Relaxed structures from a DFT study of Bi at the Σ9 (221)[1-10] symmetric tilt grain boundary in bcc Mo

They can include metastable forms and reference structures, such as a clean host or a free molecule. Learned potentials proposed many of the starting structures, and made any amorphous part.

A periodic cell (1 Bi and 143 Mo atoms), relaxed in r2SCAN with the first 21 atoms held:
144
Lattice="6.6838 6.6838 0 -6.6838 6.6838 0 0 0 25.7116" pbc="T T T"
Mo -2.228 5.874 0.525
Mo 2.228 5.874 0.525
Mo 0 12.558 0.525
Mo 0 4.36 0.55
Mo -2.228 11.044 0.55
Mo 2.228 11.044 0.55
Mo -2.228 2.847 0.97
Mo 2.228 2.847 0.97
Mo 0 9.531 0.97
Mo 0 1.44 1.784
Mo -2.228 8.124 1.784
Mo 2.228 8.124 1.784
Mo -2.228 5.255 23.908
Mo 2.228 5.255 23.908
Mo 0 11.939 23.908
Mo -4.456 6.87 24.622
Mo 0 6.87 24.622
Mo 4.456 6.87 24.622
Mo 0 1.664 24.924
Mo -2.228 8.348 24.924
Mo 2.228 8.348 24.924
Mo -4.455 6.607 2.267
Mo 0.001 6.606 2.268
Mo 4.457 6.606 2.269
Mo -2.227 5.04 2.83
Mo 2.228 5.04 2.829
Mo 0.002 11.724 2.83
Mo 0 3.594 3.242
Mo -2.226 10.278 3.241
Mo 2.229 10.278 3.24
Mo -4.455 8.796 3.793
Mo -0.001 8.794 3.791
Mo 4.459 8.794 3.791
Mo 0.004 0.639 4.354
Mo -2.23 7.323 4.353
Mo 2.228 7.323 4.352
Mo -4.455 5.823 4.859
Mo 0 5.818 4.858
Mo 4.458 5.818 4.858
Mo -2.227 4.33 5.372
Mo 2.229 4.325 5.373
Mo 0.001 11.014 5.372
Mo 0 2.841 5.9
Mo -2.226 9.524 5.9
Mo 2.229 9.53 5.889
Mo -4.455 8.045 6.422
Mo -0.006 8.04 6.416
Mo 4.463 8.04 6.416
Mo 2.229 6.542 6.945
Mo -2.228 6.547 6.954
Mo 0.004 13.231 6.954
Mo -4.454 5.073 7.482
Mo 0 5.063 7.475
Mo 4.46 5.063 7.476
Mo -2.225 3.574 7.99
Mo 2.23 3.567 7.99
Mo 0 10.258 7.991
Mo 0.005 2.091 8.513
Mo -2.23 8.776 8.514
Mo 2.23 8.798 8.451
Mo -0.011 7.27 9.039
Mo 4.471 7.27 9.039
Mo -4.454 7.271 9.057
Mo 2.229 5.798 9.546
Mo -2.231 5.802 9.574
Mo 0.006 12.486 9.573
Mo -0.003 4.317 10.118
Mo -2.222 11.002 10.119
Mo 2.23 11.015 10.146
Mo -2.221 2.836 10.597
Mo 2.23 2.819 10.606
Mo -0.005 9.52 10.599
Mo 2.231 8.098 10.827
Mo 0.007 1.408 11.034
Mo -2.229 8.091 11.034
Mo -0.036 6.45 11.719
Mo 4.495 6.45 11.717
Mo -4.454 6.469 11.77
Mo 2.229 4.928 12.046
Mo -2.21 5.009 12.07
Mo -0.014 11.694 12.07
Bi 2.228 7.462 13.329
Mo -0.004 0.824 13.378
Mo 2.23 2.316 13.4
Mo -2.139 2.42 13.437
Mo -2.222 7.509 13.379
Mo -0.087 9.104 13.44
Mo -0.037 3.843 13.864
Mo -2.193 10.527 13.861
Mo 2.228 10.611 13.924
Mo 2.227 5.139 14.711
Mo -2.24 5.282 14.671
Mo 0.009 11.966 14.671
Mo -4.456 6.768 15.155
Mo 0.003 6.752 15.165
Mo 4.453 6.753 15.166
Mo 0.004 1.634 15.715
Mo -2.235 8.318 15.716
Mo 2.226 8.36 15.806
Mo -2.22 3.095 16.137
Mo -0.01 9.779 16.138
Mo 2.227 3.059 16.155
Mo -4.457 4.571 16.695
Mo -0.014 4.561 16.696
Mo 4.467 4.562 16.696
Mo -2.221 6.043 17.246
Mo -0.009 12.727 17.245
Mo 2.226 6.035 17.27
Mo -4.457 7.527 17.763
Mo -0.003 7.534 17.756
Mo 4.457 7.535 17.756
Mo 0 2.345 18.268
Mo -2.23 9.03 18.268
Mo 2.226 9.036 18.293
Mo -2.229 3.828 18.803
Mo 2.227 3.825 18.799
Mo -0.001 10.514 18.804
Mo -4.457 5.317 19.314
Mo -0.003 5.311 19.323
Mo 4.456 5.311 19.322
Mo -0.004 0.12 19.854
Mo -2.225 6.804 19.854
Mo 2.227 6.799 19.853
Mo -4.456 8.287 20.376
Mo -0.002 8.286 20.374
Mo 4.457 8.287 20.374
Mo -0.001 3.095 20.89
Mo -2.229 9.779 20.89
Mo 2.226 9.782 20.897
Mo -2.23 4.573 21.404
Mo 2.227 4.571 21.404
Mo 0.001 11.256 21.403
Mo -4.457 6.075 21.948
Mo 0 6.071 21.952
Mo 4.454 6.071 21.951
Mo -0.001 0.865 22.459
Mo -2.229 7.549 22.459
Mo 2.227 7.549 22.458
Mo -2.227 2.345 23.029
Mo 2.228 2.347 23.028
Mo -0.002 9.028 23.029
Mo -0.002 3.83 23.505
Mo -2.229 10.514 23.504
Mo 2.227 10.512 23.503

A slab (1 Bi and 143 Mo atoms), relaxed in r2SCAN with the first 21 atoms held:
144
Lattice="6.6838 6.6838 0 -6.6838 6.6838 0 0 0 37.46" pbc="T T F"
Mo -2.228 5.254 17.166
Mo 2.228 5.254 17.166
Mo 0 11.938 17.166
Mo -4.456 6.879 17.912
Mo 0 6.879 17.912
Mo 4.456 6.879 17.912
Mo 0 1.674 18.195
Mo -2.228 8.359 18.195
Mo 2.228 8.358 18.195
Mo 0 4.345 19.529
Mo -2.228 5.859 19.489
Mo 2.228 5.86 19.489
Mo -2.228 11.029 19.529
Mo 2.228 11.029 19.529
Mo 0 12.543 19.489
Mo -2.228 2.831 19.951
Mo 2.228 2.831 19.951
Mo 0 9.515 19.951
Mo 0 1.417 20.765
Mo -2.228 8.102 20.765
Mo 2.228 8.101 20.765
Mo 0 0.927 6.494
Mo -2.228 7.611 6.494
Mo 2.228 7.611 6.494
Mo -2.228 2.349 6.952
Mo 2.228 2.349 6.952
Mo 0 9.032 6.952
Mo 0 3.863 7.424
Mo -2.228 10.547 7.424
Mo 2.228 10.547 7.424
Mo -2.228 5.329 7.859
Mo 2.228 5.33 7.859
Mo 0 12.013 7.859
Mo -4.456 6.791 8.299
Mo 0 6.791 8.299
Mo 4.456 6.791 8.299
Mo 0 1.587 8.868
Mo -2.228 8.271 8.868
Mo 2.228 8.271 8.868
Mo -2.228 3.065 9.406
Mo 2.228 3.065 9.406
Mo 0 9.748 9.406
Mo -4.456 4.555 9.911
Mo 0 4.555 9.911
Mo 4.456 4.556 9.911
Mo -2.228 6.048 10.45
Mo 2.228 6.048 10.45
Mo 0 12.732 10.45
Mo -4.456 7.538 10.977
Mo 0 7.538 10.977
Mo 4.456 7.538 10.977
Mo 0 2.343 11.538
Mo -2.228 9.027 11.538
Mo 2.228 9.027 11.538
Mo -2.228 3.832 12.051
Mo 2.228 3.832 12.051
Mo 0 10.516 12.051
Mo -4.456 5.325 12.56
Mo 0 5.325 12.56
Mo 4.456 5.325 12.56
Mo 0 0.122 13.098
Mo -2.228 6.806 13.098
Mo 2.228 6.806 13.098
Mo -4.456 8.283 13.627
Mo 0 8.284 13.627
Mo 4.456 8.283 13.627
Mo 0 3.094 14.129
Mo -2.228 9.777 14.129
Mo 2.228 9.777 14.129
Mo -2.228 4.567 14.645
Mo 2.228 4.567 14.645
Mo 0 11.252 14.645
Mo -4.456 6.059 15.197
Mo 0 6.058 15.197
Mo 4.456 6.059 15.197
Mo 0 0.858 15.713
Mo -2.228 7.542 15.712
Mo 2.228 7.542 15.712
Mo -2.228 2.339 16.265
Mo 2.228 2.338 16.265
Mo 0 9.022 16.264
Mo 0 3.827 16.749
Mo -2.227 10.511 16.749
Mo 2.227 10.511 16.749
Mo -4.453 6.59 21.264
Mo 0 6.589 21.266
Mo 4.454 6.59 21.264
Mo -2.23 5.025 21.814
Mo 2.23 5.025 21.814
Mo 0 11.711 21.815
Mo 0 3.578 22.233
Mo -2.224 10.26 22.229
Mo 2.224 10.26 22.228
Mo -4.456 8.781 22.791
Mo 0 8.779 22.793
Mo 4.456 8.781 22.791
Mo 0 0.634 23.336
Mo -2.229 7.314 23.346
Mo 2.228 7.314 23.346
Mo 0 5.81 23.84
Mo -4.459 5.816 23.85
Mo 4.459 5.816 23.85
Mo -2.234 4.327 24.361
Mo 2.233 4.327 24.361
Mo 0 11.012 24.371
Mo 0 2.842 24.898
Mo -2.229 9.534 24.893
Mo 2.229 9.534 24.893
Mo -4.461 8.04 25.412
Mo 0 8.045 25.412
Mo 4.461 8.04 25.412
Mo -2.225 6.552 25.926
Mo 2.225 6.552 25.926
Mo 0 13.235 25.95
Mo 0 5.048 26.475
Mo -4.463 5.061 26.504
Mo 4.462 5.061 26.504
Mo -2.239 3.572 27.022
Mo 2.238 3.572 27.022
Mo 0 10.254 27.013
Mo -2.23 8.774 27.535
Mo 2.23 8.774 27.535
Mo 0 2.072 27.571
Mo 0 7.256 28.036
Mo -4.437 7.285 28.051
Mo 4.436 7.285 28.051
Mo -2.22 5.801 28.576
Mo 2.22 5.801 28.576
Mo 0 12.507 28.587
Mo 0 4.29 29.149
Mo -2.199 11.022 29.176
Mo 2.199 11.022 29.176
Mo -2.238 2.866 29.599
Mo 2.238 2.866 29.599
Mo 0 9.505 29.573
Mo -2.216 8.102 30.044
Mo 2.216 8.102 30.044
Mo 0 1.361 30.059
Mo 0 6.547 30.493
Mo -4.32 6.62 30.49
Mo 4.319 6.62 30.49
Mo -2.2 5.139 30.961
Mo 2.2 5.139 30.961
Bi 0 11.813 31.493

A slab (1 Bi and 144 Mo atoms), relaxed in r2SCAN with the first 21 atoms held:
145
Lattice="6.6838 6.6838 0 -6.6838 6.6838 0 0 0 37.46" pbc="T T F"
Mo -2.228 5.254 17.166
Mo 2.228 5.254 17.166
Mo 0 11.938 17.166
Mo -4.456 6.879 17.912
Mo 0 6.879 17.912
Mo 4.456 6.879 17.912
Mo 0 1.674 18.195
Mo -2.228 8.359 18.195
Mo 2.228 8.358 18.195
Mo 0 4.345 19.529
Mo -2.228 5.859 19.489
Mo 2.228 5.86 19.489
Mo -2.228 11.029 19.529
Mo 2.228 11.029 19.529
Mo 0 12.543 19.489
Mo -2.228 2.831 19.951
Mo 2.228 2.831 19.951
Mo 0 9.515 19.951
Mo 0 1.417 20.765
Mo -2.228 8.102 20.765
Mo 2.228 8.101 20.765
Mo 0 0.931 6.495
Mo -2.228 7.615 6.495
Mo 2.228 7.615 6.495
Mo -2.228 2.352 6.953
Mo 2.228 2.352 6.953
Mo 0 9.036 6.953
Mo 0 3.867 7.425
Mo -2.228 10.551 7.425
Mo 2.228 10.55 7.425
Mo -2.228 5.333 7.859
Mo 2.228 5.333 7.859
Mo 0 12.017 7.859
Mo -4.456 6.794 8.3
Mo 0 6.794 8.3
Mo 4.456 6.794 8.3
Mo 0 1.59 8.869
Mo -2.228 8.274 8.87
Mo 2.228 8.274 8.87
Mo -2.228 3.068 9.407
Mo 2.228 3.068 9.407
Mo 0 9.752 9.407
Mo -4.456 4.558 9.912
Mo 0 4.558 9.912
Mo 4.456 4.559 9.912
Mo -2.228 6.051 10.451
Mo 2.228 6.051 10.451
Mo 0 12.735 10.451
Mo -4.456 7.54 10.978
Mo 0 7.541 10.978
Mo 4.456 7.541 10.978
Mo 0 2.346 11.539
Mo -2.228 9.03 11.539
Mo 2.228 9.03 11.539
Mo -2.228 3.834 12.052
Mo 2.228 3.834 12.052
Mo 0 10.518 12.052
Mo -4.456 5.327 12.561
Mo 0 5.327 12.561
Mo 4.456 5.327 12.561
Mo 0 0.124 13.099
Mo -2.228 6.808 13.099
Mo 2.228 6.808 13.099
Mo -4.456 8.285 13.628
Mo 0 8.285 13.628
Mo 4.456 8.285 13.628
Mo 0 3.095 14.13
Mo -2.228 9.779 14.13
Mo 2.228 9.779 14.13
Mo -2.228 4.569 14.646
Mo 2.228 4.569 14.645
Mo 0 11.252 14.646
Mo -4.456 6.06 15.198
Mo 0 6.06 15.198
Mo 4.456 6.06 15.197
Mo 0 0.859 15.713
Mo -2.228 7.543 15.713
Mo 2.228 7.543 15.713
Mo -2.228 2.339 16.266
Mo 2.228 2.339 16.265
Mo 0 9.023 16.265
Mo -2.228 10.512 16.75
Mo 0 3.828 16.75
Mo 2.228 10.512 16.75
Mo -4.456 6.591 21.27
Mo -0.001 6.591 21.27
Mo 4.458 6.591 21.27
Mo -2.229 5.026 21.812
Mo 2.228 5.025 21.812
Mo 0.002 11.71 21.812
Mo 0 3.575 22.231
Mo -2.227 10.259 22.231
Mo 2.228 10.259 22.23
Mo -4.455 8.779 22.795
Mo 0.002 8.78 22.792
Mo 4.455 8.78 22.792
Mo 2.229 7.316 23.346
Mo 0 0.63 23.351
Mo -2.227 7.314 23.351
Mo -4.455 5.81 23.848
Mo 0 5.811 23.845
Mo 4.457 5.811 23.845
Mo -2.229 4.327 24.365
Mo 2.229 4.329 24.366
Mo 0.003 11.011 24.365
Mo -0.006 2.845 24.894
Mo -2.22 9.529 24.894
Mo 2.229 9.531 24.899
Mo -4.455 8.042 25.416
Mo 0.003 8.041 25.416
Mo 4.455 8.041 25.416
Mo -2.225 6.552 25.936
Mo 2.229 6.554 25.938
Mo -0.001 13.236 25.936
Mo -4.455 5.062 26.49
Mo -0.006 5.064 26.486
Mo 4.464 5.064 26.486
Mo -2.229 3.564 27.015
Mo 2.229 3.577 26.98
Mo 0.003 10.248 27.015
Mo 0 2.082 27.551
Mo -2.225 8.766 27.551
Mo 2.229 8.765 27.559
Mo -4.455 7.268 28.055
Mo 0 7.269 28.069
Mo 4.458 7.269 28.069
Mo -2.242 5.801 28.61
Mo 2.229 5.791 28.586
Mo 0.016 12.485 28.61
Mo -0.01 4.324 29.121
Mo -2.216 11.008 29.121
Mo 2.229 10.966 29.154
Mo 2.229 2.883 29.55
Mo -2.213 2.845 29.613
Mo -0.013 9.528 29.613
Mo -0.007 1.38 30.096
Mo 2.229 8.04 30.056
Mo -2.219 8.064 30.096
Mo 0.022 6.528 30.518
Mo 4.436 6.528 30.518
Mo -4.455 6.56 30.562
Mo 2.229 5.046 30.998
Mo -2.25 5.12 30.97
Mo 0.024 11.803 30.97
Bi -4.454 8.87 32.274

A slab (1 Bi and 143 Mo atoms), relaxed in r2SCAN with the first 21 atoms held:
144
Lattice="6.6838 6.6838 0 -6.6838 6.6838 0 0 0 37.46" pbc="T T F"
Mo -2.228 5.254 17.166
Mo 2.228 5.254 17.166
Mo 0 11.938 17.166
Mo -4.456 6.879 17.912
Mo 0 6.879 17.912
Mo 4.456 6.879 17.912
Mo 0 1.674 18.195
Mo -2.228 8.359 18.195
Mo 2.228 8.358 18.195
Mo 0 4.345 19.529
Mo -2.228 5.859 19.489
Mo 2.228 5.86 19.489
Mo -2.228 11.029 19.529
Mo 2.228 11.029 19.529
Mo 0 12.543 19.489
Mo -2.228 2.831 19.951
Mo 2.228 2.831 19.951
Mo 0 9.515 19.951
Mo 0 1.417 20.765
Mo -2.228 8.102 20.765
Mo 2.228 8.101 20.765
Mo 0.003 0.94 6.492
Mo -2.232 7.623 6.492
Mo 2.228 7.679 6.539
Bi 2.228 10.845 6.574
Mo -2.15 2.34 6.978
Mo 2.228 2.361 6.957
Mo -0.079 9.025 6.978
Mo 0.03 3.875 7.425
Mo -2.258 10.559 7.425
Mo 2.228 5.347 7.84
Mo -2.149 5.35 7.864
Mo -0.079 12.034 7.864
Mo -4.456 6.774 8.332
Mo 0.009 6.808 8.32
Mo 4.447 6.808 8.32
Mo 0.018 1.591 8.88
Mo -2.246 8.275 8.88
Mo 2.228 8.311 8.864
Mo -2.235 3.073 9.413
Mo 2.228 3.066 9.426
Mo 0.007 9.757 9.413
Mo -4.456 4.566 9.912
Mo 0.018 4.561 9.924
Mo 4.438 4.561 9.924
Mo -2.219 6.044 10.449
Mo 2.228 6.069 10.449
Mo -0.01 12.728 10.449
Mo -4.456 7.539 10.971
Mo -0.002 7.544 10.983
Mo 4.458 7.544 10.983
Mo -0.007 2.346 11.534
Mo -2.221 9.03 11.534
Mo 2.228 9.036 11.539
Mo -2.226 3.835 12.05
Mo 2.228 3.824 12.06
Mo -0.002 10.519 12.05
Mo -4.456 5.316 12.535
Mo 0.007 5.325 12.563
Mo 4.449 5.325 12.563
Mo 0.004 0.123 13.098
Mo -2.232 6.807 13.098
Mo 2.228 6.809 13.096
Mo -4.456 8.279 13.627
Mo -0.001 8.285 13.631
Mo 4.457 8.285 13.631
Mo -0.004 3.093 14.133
Mo -2.224 9.777 14.133
Mo 2.228 9.779 14.127
Mo -2.233 4.571 14.64
Mo 2.228 4.566 14.647
Mo 0.005 11.255 14.64
Mo -4.456 6.064 15.207
Mo 0 6.06 15.198
Mo 4.455 6.061 15.198
Mo 0 0.859 15.712
Mo -2.228 7.543 15.712
Mo 2.228 7.543 15.712
Mo -2.229 2.339 16.267
Mo 2.228 2.341 16.269
Mo 0.001 9.023 16.267
Mo -0.002 3.828 16.748
Mo -2.226 10.512 16.748
Mo 2.228 10.512 16.748
Mo -4.456 6.591 21.269
Mo 0 6.59 21.269
Mo 4.456 6.59 21.269
Mo -2.228 5.025 21.813
Mo 2.228 5.025 21.813
Mo -0.001 11.709 21.813
Mo -0.001 3.573 22.23
Mo -2.229 10.257 22.23
Mo 2.227 10.258 22.231
Mo -4.456 8.777 22.796
Mo 0 8.778 22.796
Mo 4.455 8.778 22.796
Mo -0.001 0.629 23.349
Mo -2.228 7.313 23.349
Mo 2.228 7.313 23.349
Mo -4.457 5.809 23.847
Mo -0.001 5.81 23.847
Mo 4.455 5.81 23.847
Mo -2.229 4.325 24.363
Mo 2.227 4.325 24.362
Mo -0.001 11.008 24.363
Mo -0.001 2.847 24.899
Mo -2.229 9.531 24.899
Mo 2.227 9.531 24.899
Mo -4.457 8.041 25.414
Mo -0.001 8.041 25.413
Mo 4.455 8.041 25.413
Mo -2.229 6.548 25.931
Mo 2.227 6.548 25.931
Mo -0.001 13.232 25.931
Mo -4.457 5.06 26.486
Mo -0.001 5.06 26.486
Mo 4.455 5.06 26.486
Mo -2.229 3.569 27.018
Mo 2.227 3.569 27.018
Mo -0.001 10.253 27.018
Mo -0.001 2.08 27.55
Mo -2.229 8.764 27.55
Mo 2.227 8.764 27.55
Mo -4.457 7.269 28.061
Mo -0.001 7.269 28.061
Mo 4.455 7.269 28.061
Mo -2.229 5.793 28.596
Mo 2.227 5.793 28.596
Mo -0.001 12.477 28.596
Mo -0.001 4.312 29.167
Mo -2.229 10.996 29.167
Mo 2.227 10.996 29.167
Mo -2.229 2.854 29.606
Mo 2.227 2.854 29.606
Mo -0.001 9.538 29.606
Mo -0.001 1.387 30.042
Mo -2.229 8.071 30.042
Mo 2.227 8.071 30.042
Mo -4.457 6.56 30.512
Mo -0.001 6.56 30.512
Mo 4.455 6.56 30.512
Mo -2.229 5.133 30.968
Mo 2.227 5.133 30.969
Mo -0.002 11.817 30.968
